{"formula": "ordered AgTe0.5S0.5(100) slab", "sg": "#36", "case": "d_slab = 8.9 Å", "xc": "SG4", "remark": "doubtful: it includes the strain energy of another functional's geometry", "surface energy γ [J/m^2]": 0.23}
{"formula": "Hf2PdSi2(100) slab", "sg": "#71", "case": "d_slab = 7.6 Å", "xc": "DFT (r2SCAN)", "surface energy γ [J/m^2]": 2.32}
{"formula": "RbLiPdF6(11-20) slab", "sg": "#149", "case": "d_slab = 10.5 Å", "xc": "r2SCAN+D3(BJ)-ATM", "surface energy γ [J/m^2]": 0.97}
{"formula": "Pd2AgSb(110) slab", "sg": "#225", "case": "d_slab = 6.8 Å", "xc": "DFT-PBEsol", "surface energy γ [J/m^2]": 1.00}
{"formula": "Cs2CrF6(110) slab", "sg": "#225", "case": "d_slab = 12.6 Å", "xc": "DFT-PBEsol", "surface energy γ [J/m^2]": 0.14}
{"formula": "Cu2ZnAl2(100) slab", "sg": "#59", "case": "d_slab = 4.1 Å", "xc": "hybrid DFT (HSE06)", "remark": "doubtful: it includes the strain energy of another functional's geometry", "surface energy γ [J/m^2]": 1.20}
{"formula": "NiVO4", "sg": "C2/m", "case": "(001) surface, 12.0 Å film", "xc": "DFT (r2SCAN)", "remark": "doubtful", "surface energy γ [J/m^2]": 0.45}
{"formula": "Au2Zn2In", "sg": "P4/mbm", "case": "(100) surface, 11.7 Å film", "xc": "DFT-PBEsol", "surface energy γ [J/m^2]": 0.86}
{"formula": "ScRhCoIn(110) slab", "sg": "#216", "case": "d_slab = 11.0 Å", "xc": "hybrid DFT (HSE06)", "remark": "doubtful: it includes the strain energy of another functional's geometry", "surface energy γ [J/m^2]": 1.82}
{"formula": "KScTi2O6(001) slab", "sg": "#15", "case": "d_slab = 5.9 Å", "xc": "DFT-PBEsol", "surface energy γ [J/m^2]": 0.46}
{"formula": "ordered Cd0.2Zn0.8Te(100) slab", "sg": "#82", "case": "d_slab = 14.6 Å", "xc": "DFT-PBEsol", "surface energy γ [J/m^2]": 0.59}
{"formula": "Ta2Mo5(0001) slab", "sg": "#166", "case": "d_slab = 6.4 Å", "xc": "hybrid DFT (HSE06)", "remark": "doubtful: it includes the strain energy of another functional's geometry", "surface energy γ [J/m^2]": 3.36}
{"formula": "ScNiSn", "sg": "Pnma", "case": "(100) surface, 9.9 Å film", "xc": "DFT (LDA)", "remark": "doubtful: it includes the strain energy of another functional's geometry", "surface energy γ [J/m^2]": 1.91}
{"formula": "Ga2AsSb", "sg": "Pmn21", "case": "(100) surface, 4.2 Å film", "xc": "DFT-PBEsol", "surface energy γ [J/m^2]": 0.49}
{"formula": "V8Au(101) slab", "sg": "#139", "case": "d_slab = 11.6 Å", "xc": "DFT (r2SCAN)", "surface energy γ [J/m^2]": 2.68}
{"formula": "CoGeTe", "sg": "Pbca", "case": "(001) surface, 5.5 Å film", "xc": "r2SCAN+rVV10", "surface energy γ [J/m^2]": 0.98}
{"formula": "Cs3K2AuAs2", "sg": "R-3m", "case": "(11-20) surface, 6.0 Å film", "xc": "hybrid DFT (HSE06)", "remark": "doubtful: it includes the strain energy of another functional's geometry", "surface energy γ [J/m^2]": 0.19}
{"formula": "AgCl(110) slab", "sg": "#136", "case": "d_slab = 12.5 Å", "xc": "HISS", "remark": "doubtful: it includes the strain energy of another functional's geometry", "surface energy γ [J/m^2]": 0.18}
{"formula": "Nb2WMo8(110) slab", "sg": "#12", "case": "d_slab = 9.3 Å", "xc": "r2SCAN+SOC", "remark": "doubtful: it includes the strain energy of another functional's geometry", "surface energy γ [J/m^2]": 3.44}
{"formula": "pyrite-type RhO2(001) slab", "case": "d_slab = 14.4 Å", "xc": "r2SCAN+D3(BJ)-ATM", "surface energy γ [J/m^2]": 2.06}
{"formula": "Ti2Co(100) slab", "sg": "#140", "case": "d_slab = 8.7 Å", "xc": "PET-MAD-S 1.6 (machine-learned potential)", "surface energy γ [J/m^2]": 2.40}
{"formula": "Mg6In2Ga", "sg": "P-62m", "case": "(10-10) surface, 6.9 Å film", "xc": "DFT-PBEsol", "surface energy γ [J/m^2]": 0.70}
{"formula": "Hf4AlC2Te", "sg": "P-6m2", "case": "(11-20) surface, 8.4 Å film", "xc": "DFT-PBEsol", "surface energy γ [J/m^2]": 2.05}
{"formula": "SrMgPd(100) slab", "sg": "#62", "case": "d_slab = 11.3 Å", "xc": "r2SCAN+D3(BJ)-ATM", "surface energy γ [J/m^2]": 1.03}
{"formula": "Pb3Sn2Se2Te3(100) slab", "sg": "#12", "case": "d_slab = 6.4 Å", "xc": "DFT (LDA)", "remark": "doubtful: it includes the strain energy of another functional's geometry", "surface energy γ [J/m^2]": 0.54}
{"formula": "FrAuSe(100) slab", "sg": "#63", "case": "d_slab = 7.3 Å", "xc": "PET-MAD-S 1.6 (machine-learned potential)", "surface energy γ [J/m^2]": 0.18}
{"formula": "Fe3Si4(010) slab", "sg": "#12", "case": "d_slab = 9.0 Å", "xc": "hybrid DFT (HSE06)", "remark": "doubtful: it includes the strain energy of another functional's geometry", "surface energy γ [J/m^2]": 1.64}
{"formula": "CaCuAl", "sg": "Pnma", "case": "(100) surface, 3.5 Å film", "xc": "DFT-PBEsol", "surface energy γ [J/m^2]": 1.04}
{"formula": "MgTi2Mo(110) slab", "sg": "#123", "case": "d_slab = 9.1 Å", "xc": "r2SCAN+rVV10", "remark": "doubtful: it includes the strain energy of another functional's geometry", "surface energy γ [J/m^2]": 2.08}
{"formula": "CaPdBN", "sg": "P4/nmm", "case": "(100) surface, 9.3 Å film", "xc": "DFT-PBEsol", "surface energy γ [J/m^2]": 1.39}
{"formula": "FeIrPt6", "sg": "I4/mmm", "case": "(100) surface, 3.9 Å film", "xc": "DFT (r2SCAN)", "surface energy γ [J/m^2]": 2.31}
{"formula": "LaAuO(101) slab", "sg": "#129", "case": "d_slab = 3.5 Å", "xc": "r2SCAN+D3(BJ)-ATM", "surface energy γ [J/m^2]": 0.85}